DFT results

compound & space group & case & method & remark & result \\
\hline
ZnCu$_{2}$ & Fd-3m & - & HSE06 & - & ΔE$_{f}$ 0.0 eV/atom \\
ordered Ba$_{0.5}$Sr$_{0.5}$HfO$_{3}$ & R3 & at 2.5 GPa & HSE06+BSE & - & n at 589 nm including e–h interaction 2.038 \\
c-BN & - & +1% biaxial strain in the (111) plane & PBEsol & - & total energy per atom referenced to zero strain 3.701 meV per atom; mean in-plane normal stress in the tension-positive convention 10.13 GPa \\
LaTaSbO & P4/nmm & - & MACE-MPA-0 (machine-learned potential) & without LO-TO splitting & highest-frequency Γ mode without LO–TO splitting 428 cm^-1 \\
Y$_{3}$Au$_{2}$Ga & P4/mmm & - & PET-OMat-S (machine-learned potential) & without LO-TO splitting & highest-frequency Γ mode without LO–TO splitting 153 cm^-1 \\
Pb$_{2}$SnSe$_{3}$ & P-3m1 & - & PBEsol & - & incompressibility 54 GPa \\
ordered Ba$_{0.5}$Sr$_{0.5}$Cu & P4/mmm & - & r2SCAN & - & phonon-limited in-plane resistivity ρ$_{ab}$ at 300 K 36.74 μΩ-cm; phonon-induced electrical resistivity in the c direction at 300 K 40.52 μΩ-cm; electron-phonon coupling constant λ 0.653; mean free path of electrons at 300 K 3.929 nm \\
TaReMoP$_{3}$ & Cm & - & r2SCAN & - & volume per atom 15 Å³/atom \\